DFT results

According to DFT (PBEsol), a (1 0 1)-oriented surface of Ba<sub>9</sub>Ga<sub>4</sub> in I4/m (10.4 Å thick film) has a work function φ of 2.3 eV.
At the vdW-DF level, a two-dimensional crystal of CoTeBr in Pmmn (thickness 1 layer) shows a mean density of states in a window of roughly ±0.2 eV centred on E<sub>F</sub> of 0.444 states/eV per atom and a maximum site-projected spin moment of 0.000 μ_B.
At the HISS+SOC level, a (100) surface slab of SrIn<sub>2</sub>Bi (~10 Å thick, indexed on the ordered crystal's axes, outermost In replaced by Ga) shows a mean density of states in a window of roughly ±0.2 eV centred on E<sub>F</sub> of 0.304 states/eV per atom.
At the hybrid DFT (HSE06) level, a neutral Ga vacancy (12-fold site) in AgGa4Al3 in P-1 (32-atom cell, from the pure elements) (remark: doubtful: it includes the strain energy of another functional's geometry) shows a defect formation enthalpy ΔH<sub>f</sub> of 0.0 eV.
At the SOGGA level, RuCoNi in C2/m shows a mean density of states in a window of roughly ±0.2 eV centred on E<sub>F</sub> of 1.470 states/eV per atom, an electron spin polarization in an energy window around E<sub>F</sub> of -7.95 % and a maximum site-projected spin moment of 1.362 μ_B.
According to revTPSS, a (0 1 0)-oriented surface of Pb<sub>2</sub>SnS<sub>3</sub> in Pmmn (18.6 Å thick film) has a computed VBM–CBM gap of 1.1 eV.
At the mBEEF level, Ir<sub>Nb</sub> (q = 0) in NbIrNi<sub>4</sub> in F-43m (24-atom supercell, referenced to the pure elements) (remark: doubtful: it includes the strain energy of another functional's geometry) shows a defect formation enthalpy ΔH<sub>f</sub> of 2.2 eV.
At the DFT (PBEsol) level, Ti<sub>3</sub>Pt<sub>2</sub>Zn in Pmma shows a mean density of states in a window of roughly ±0.4 eV centred on E<sub>F</sub> of 0.956 states/eV per atom and a maximum site-projected spin moment of 0.000 μ_B.
According to DFT (r2SCAN), a (10-10)-oriented surface of MgZn2-type BaMg<sub>2</sub> (17.0 Å thick film) has a ⟨d<sub>NN</sub>⟩ of 3.341 Å, a slab thickness between the outermost nuclei of 15.46 Å and a smallest interatomic separation of 3.060 Å.
According to DFT (PBEsol), V<sub>Zr</sub> (q = 0) (site 2 of 4) in Hf<sub>3</sub>Zr<sub>4</sub>CN<sub>6</sub> in P1 (28-atom supercell) has a mean density of states in a window of roughly ±0.4 eV centred on E<sub>F</sub> of 0.255 states/eV per atom.
At the hybrid DFT (HSE06) level, a two-dimensional crystal of germanium(II) iodide in P-3m1 (thickness of 4 layers) shows a VBM depth below vacuum of 6.2 eV.
According to hybrid DFT (HSE06), a neutral vanadium-on-molybdenum antisite defect (site 1 of 2) in VMo<sub>2</sub>CrN<sub>4</sub> in P3m1 (32-atom supercell) has a mean density of states in a window of roughly ±0.4 eV centred on E<sub>F</sub> of 0.215 states/eV per atom, an electron spin polarization in an energy window around E<sub>F</sub> of -5.76 %, a total spin moment per cell of 5.706 μ_B and a maximum site-projected spin moment of 2.362 μ_B.
At the MS2 level, TaSn<sub>2</sub>S<sub>3</sub>Se<sub>3</sub> in Cm (remark: doubtful: it includes the strain energy of another functional's geometry) shows a formation enthalpy of -0.6 eV/atom.
At the r²SCAN+SOC level, a (1 0 0)-oriented surface of SrY<sub>4</sub>Se<sub>5</sub> in C2/m (11.8 Å thick film) shows a mean density of states in a window of roughly ±0.2 eV centred on E<sub>F</sub> of 0.409 states/eV per atom.
At the r²SCAN+D3(BJ) level, Bi<sub>S</sub> in tellurium disulfide in C2 (substituted fraction x = 1/16) shows a cell length a of 7.946 Å, a b-axis lattice constant of 4.177 Å, a unit cell dimension c of 4.970 Å, an avg. dopant–NN distance of 2.605 Å and a ΔV<sub>atom</sub>/V<sub>atom</sub> of 1.511 %.
At the hybrid DFT (HSE06) level, Fe<sub>V</sub> (site 3 of 3) in Ta<sub>4</sub>V<sub>3</sub>Rh in P4/mmm (substituted fraction x = 1/12) shows a substitution energy of 0.6 eV.